Simulation summary

| Formula | Symmetry | System | Method | Remark | Vacancy trapping energy of interstitial helium neglecting zero-point energy (positive when trapping is favorable) [eV] | Zero-point-corrected vacancy binding energy E<sub>bind</sub> of interstitial He (ZPE from r2SCAN, positive when binding is favorable) [eV] |
|---|---|---|---|---|---|---|
| cubic rhodium aluminide | Pm-3m, No. 221 | He trapped at a vacancy of Rh, He next to 8 Al and 6 Rh | r2SCAN+rVV10 on rescaled r2SCAN geometries | not checked against measurements | 4.04 | 4.07 |